First-principles data

compound & symmetry & theory & result \\
\hline
Sc₂Se₂S & Immm & r2SCAN & Sc–S nearest-neighbor distance 2.60 Å; Sc–Se nearest-neighbor distance 2.67 Å \\
copper rhodium fluoride (CuRhF₆) & R-3 & r2SCAN & Cu–F nearest-neighbor distance 1.94 Å; Rh–F nearest-neighbor distance 1.94 Å \\
Cd₂SnGeAs₄ & I-4 & r2SCAN+rVV10 & Ge–As nearest-neighbor distance 2.44 Å; Sn–As nearest-neighbor distance 2.61 Å; Cd–As nearest-neighbor distance 2.63 Å \\
β-MgCl₂ & - & r2SCAN+rVV10 & Mg–Cl nearest-neighbor distance 2.50 Å \\